β-Si3N4(0001) with 6.0 NH2 and 6.0 NH per nm², after adding 2.7 HCl per nm², one impact of a neutral 25 eV Ar atom, incident along the normal, on a line that passes 1.67 Å from Cl 1.9 Å above the top and 1.51 Å from H 0.5 Å above the top, slab at 0 K, depths below the host's highest atom, negative above it | r2SCAN molecular dynamics (remark: one trajectory, not a mean) | distance from the projectile to the nearest atom at 201.1 fs 3.11 Å